crystal	symmetry	case	functional	remark	strain energy (at 14% shear strain) [meV/atom]	strain energy (at 17.5% shear strain) [meV/atom]	strain energy (at 21% shear strain) [meV/atom]	strain energy (at 24.5% shear strain) [meV/atom]	strain energy (at 28% shear strain) [meV/atom]
ruthenium monosilicide	Pm-3m	(123)[11-1] shear loading, all other σ_ij = 0	DFT-r2SCAN	past the first instability in r2SCAN	96.3	143.1	193.0	244.4	295.2